Simulation summary

Q: What does RPBE give for interfacial Sn in the Ru(0001)/N-TiN(111) coincidence interface (N-terminated TiN) (1.01 nm² of interface per solute atom, surface cell ratio 16:13, relative rotation 13.9°, residual TiN strain 0.3% / 0.3%) (remark: the same calculation in r2SCAN missed its lab check; an idealized interface, with no sites tried inside the TiN)?
A: The Rice-Wang change in the work of separation per solute atom (negative if embrittling) (solute on the TiN fracture surface) is -1.99 eV.

Q: What does DFT (PBEsol) give for Mg at the Σ7 (0001) twist grain boundary in hcp Ru (one solute atom per 1.33 nm²) (remark: only its sign in r2SCAN was checked against measurements)?
A: The Rice-Wang change in the work of separation per solute atom (negative if embrittling) (solute at its most stable site on either fracture surface) is -1.14 eV.

Q: What does RPBE give for Sb at a Σ = 13 (510)[001] symmetric tilt GB in body-centred cubic Mo (one impurity atom per 0.76 nm²) (remark: only its sign in r2SCAN was checked against measurements)?
A: The Rice-Wang change in the work of separation per solute atom (negative if embrittling) (solute at its most stable site on either fracture surface) is -2.23 eV.

Q: What does RPBE+D4 give for Al at the coincidence interface of Cu(111) with two sheets of 2H-MoS2 (1.04 nm² of interface per solute atom, surface cell ratio 19:12, relative rotation 6.6°, residual MoS2 strain -0.2% / -0.2%) (remark: the same calculation in r2SCAN missed its lab check; an idealized interface, with no sites tried inside the MoS2)?
A: The Rice-Wang change in the work of separation per solute atom (negative if embrittling) (solute on the Cu fracture surface) is -0.25 eV.

Task: estimate the RPBE result for Co substituting for Ni at the Σ5 (310)[001] symmetric tilt grain boundary in fluorite NiSi2 (one solute atom per 0.92 nm²) (remark: not checked against measurements; the fracture surfaces are metastable; the cut leaves faces that lie above the crystal's plain ones).
Answer: Rice-Wang change in the work of separation per solute atom (negative if embrittling) (solute at its most stable site on either fracture surface) 0.28 eV

Q: What does DFT (r2SCAN) give for Ta at the Rh(111)/β-Si3N4(0001) coincidence interface (1.56 nm² of interface per solute atom, surface cell ratio 25:3, relative rotation 30°, residual Si3N4 strain 2% / 2%) (remark: this method missed its lab check; an idealized interface, with no sites tried inside the Si3N4; the host has moments that may be an artifact; the fracture surfaces are metastable; includes a transfer of charge that parted faces wouldn't have)?
A: The Rice-Wang change in the work of separation per solute atom (negative if embrittling) (solute on the Si3N4 fracture surface) is 2.89 eV and the change in the work of separation per area (solute on the Si3N4 fracture surface) is 0.30 J/m².

Q: What does DFT (PBEsol) give for Ru occupying Cu sites at the (211) twin boundary of θ-CuAl2 (one impurity atom per 0.74 nm²) (remark: not checked against measurements)?
A: The Rice-Wang change in the work of separation per solute atom (negative if embrittling) (solute at its most stable site on either fracture surface) is 0.03 eV.

Task: estimate the RPBE result for Al-on-Mo substitution at the tetragonal-MoSi2(110)/TiN(001) coincidence interface (1.06 nm² of interface per solute atom, surface cell ratio 6:12, relative rotation 1.7°, residual TiN strain 2.7% / -3.8%) (remark: the same calculation in r2SCAN missed its lab check; an idealized interface, with no sites tried inside the TiN; a lower, rearranged form isn't counted).
Answer: Rice-Wang change in the work of separation per solute atom (negative if embrittling) (solute on the MoSi2 fracture surface) -0.86 eV